crystal, space group, system, theory, remark, defect formation energy [eV]
In₆Ga₂P₃As₅, "P1, #1", "neutral As monovacancy (VAs) (site 2 of 5), 32-site supercell, all Δμ = 0 relative to the elemental phases", HSE06, doubtful: it includes the strain energy of another functional's geometry, 2.88
Ba₂YB₂O₆Cl, "P2₁/m, #11", "neutral B monovacancy (VB) (site 1 of 2), 48-site supercell, all Δμ = 0 relative to the elemental phases", HSE06, doubtful: it includes the strain energy of another functional's geometry, 9.64